## *MoO₂F₂ → *MoO₂F + *F on CO*-precovered Mo(110), 10.7 CO* nm⁻², A = 1.12 nm²
harmonic transition-state theory on rev-vdW-DF2 results
remark: this method missed its lab check on clean surfaces' barriers; the barrier may be too high, as the path starts above the reactants' lowest state; the layer rearranges into a higher form than its reference, and a lower one may exist; may be too fast, as any rise to the separated fragments isn't counted
log10 of the forward rate constant in s⁻¹ (200 °C): -2.7
log10 of the forward rate constant in s⁻¹ (300 °C): -0.1
log10 of the forward rate constant in s⁻¹ (400 °C): 1.8

## the reaction CH2OH* → CHOH* + H* on Al/Ru-terminated RuAl(110)
harmonic transition-state theory on r2SCAN+rVV10//rev-vdW-DF2 results
remark: the same calculation in rev-vdW-DF2 missed its lab check on barriers; the slab's lower magnetic state isn't used
log10 of the forward rate constant in s⁻¹ (200 °C): 13.0
log10 of the forward rate constant in s⁻¹ (300 °C): 13.1
log10 of the forward rate constant in s⁻¹ (400 °C): 13.1
log10 of the backward rate constant in s⁻¹ (300 °C, per site at unit coverages): 6.0

## the reaction Ir(CH2CHCH2)(CO)3* → Ir(CH2CHCH)(CO)3* + H* on Ir(211) precovered with 7.7 O per nm², 1.82 nm² cell
harmonic transition-state theory on rev-vdW-DF2 results
remark: this method missed its lab check on clean surfaces' barriers; an adsorbed state may be short-lived; it may split as it lands; a lower path, on which other bonds change too, may exist; the path may rise further; only an estimate, as no saddle converged; may be too fast, as any rise to the separated fragments isn't counted
log10 of the forward rate constant in s⁻¹ (200 °C): 4.1
log10 of the forward rate constant in s⁻¹ (300 °C): 5.5
log10 of the forward rate constant in s⁻¹ (400 °C): 6.6

## hydrogen loss from adsorbed CH₂CHCHC (CH₂CHCHC* → CHCHCHC* + H*) on the Ni/Si-terminated NiSi(010) slab with bulk axes b < a < c
harmonic transition-state theory on r2SCAN+rVV10//rev-vdW-DF2 results
remark: the same calculation in rev-vdW-DF2 missed its lab check on barriers
log10 of the forward rate constant in s⁻¹ (200 °C): 4.9
log10 of the forward rate constant in s⁻¹ (300 °C): 6.3
log10 of the forward rate constant in s⁻¹ (400 °C): 7.4